DFT results

Task: estimate the r2SCAN+rVV10 result for the etch step (*Si)2(*SiCl)SiCl + HF(g) → (*Si)2SiClF + *SiHCl (HF breaking the Si-Si dimer bond) on Si(100)-(2×1), with one Cl on each dimer atom (1.18 nm² cell).
Answer: Δμ<sub>⊥</sub> per cell (initial surface → TS, outward positive) 0.04 e Å, partial atomic charge (Hirshfeld) of the reacting F in the transition structure -0.07 e, partial atomic charge (Hirshfeld) of the reacting H in the transition structure 0.08 e and change Δp in the outward component of the cell's electric dipole moment from the starting surface to the final state with products adsorbed -0.03 e Å